Compound, Symmetry, Case, Theory, Remark, Result
Si-H bond cleavage in SiH(GeH3)(OH)-H (SiGe cluster model) by aqueous OH⁻, -, "plus 3 explicit H2O, etchant conc. 1 M, proceeding associatively", ωB97M-V/C-PCM//B3LYP-D4, this method missed its lab check, "Gibbs free energy of the reactant complex relative to the separated reactants at 25 °C -17.5 kJ/mol; Gibbs free energy change at 25 °C from the separated reactants to transition state 1 (Si-O bond-forming step) 34.3 kJ/mol; ΔG for forming the first intermediate, an adduct, from the separate reactants at 25 °C -4.0 kJ/mol; Gibbs energy at 25 °C of the second transition state, where the silicon–hydrogen bond breaks, referenced to infinitely separated reactants 34.5 kJ/mol; relative Gibbs energy ΔG of INT2 (bond cleaved, incoming group bound to the central atom, 25 °C, separated reactants as zero) 12.1 kJ/mol; free energy of the third activated complex (H transfer) relative to the sum of the individual reactant free energies at 25 °C 16.6 kJ/mol"
regular Sn-Al bond with added F near the interface of amorphous Al2O3 on SnO(001), -, "z = 0.7 Å into SnO, with z = 0 at interface 1", TASK, one site in one model; one charge is only metastable; the passivant doesn't stay bonded at the defect; the same calculation in HSE06 missed its lab check, thermodynamic charge-state transition energy (+1/-1) from the valence band top of SnO -0.44 eV
gaseous P(SiH3)2, -, name: bis(silyl)phosphorus, G0W0@ωB97X-D3(BJ)//ωB97X-D3(BJ), not checked against measurements, "electron binding energy of occupied level 1, numbered downward from the highest with degenerate levels taken together 9.4 eV; electron binding energy of occupied level 2, numbered downward from the highest with degenerate levels taken together 9.9 eV; electron binding energy of occupied level 3, numbered downward from the highest with degenerate levels taken together 10.3 eV; electron binding energy of occupied level 4, numbered downward from the highest with degenerate levels taken together 10.8 eV; electron binding energy of occupied level 5, numbered downward from the highest with degenerate levels taken together 11.0 eV; electron binding energy of occupied level 6, numbered downward from the highest with degenerate levels taken together 12.6 eV"
one bismuth atom adsorbed on the bare (001) face of β-phase Mo2N, -, -, rev-vdW-DF2, the same calculation in r2SCAN+rVV10 missed its lab check on metal adatoms, adsorption energy relative to the free atom (negative = bound) -4.288 eV
W diffusion along the [1-100] symmetric tilt boundary with a (11-22) boundary plane in hcp Ru, -, -, r2SCAN meta-GGA, this method missed its lab check, "relative energy of substitutional W, referenced to the most stable W state there 0.00 eV; energy of the W–vacancy pair on the Ru lattice sites above the W ground-state configuration there 2.24 eV"
β-Si3N4(10-10) with 4.5 NH2 and 4.5 NH per nm², -, "band of the symmetric N-C stretch of CH3 bonded to N (3 modes per cell) at the reacting site after the step N-H* + Hf(NMe2)4 → N-Hf(NMe2)3* + HNMe2, 1.3 nm² cell", DFT (PBEsol), such values missed their lab check in r2SCAN+rVV10; the product may have lower forms, intensity-weighted band centre (harmonic) 966 cm^-1
W2C (ditungsten carbide), P-31m, Be_i diffusion, r2SCAN meta-GGA, -, QTAIM charge of Be in the ground-state configuration 1.15 e; μ(Be) in the lowest-energy state 0 Bohr magnetons; relaxation volume in the lowest-energy state 6.2 Å^3; closest Be-C contact in the lowest-energy structure 1.84 Å; closest Be-W contact in the lowest-energy structure 2.24 Å
clean Ir(111), -, "ordered monolayer of the phosphonic acid C11H23O3P (R-PO(OH)2 → RPO3H* + ½ H2, R = undec-10-enyl), molecular coverage 3.93 nm⁻², 1 per periodic cell", r²SCAN+rVV10 on rev-vdW-DF2 geometries, this kind of calculation missed its lab check; such changes were mostly too negative, change in work function after coating (Δφ) -1.82 eV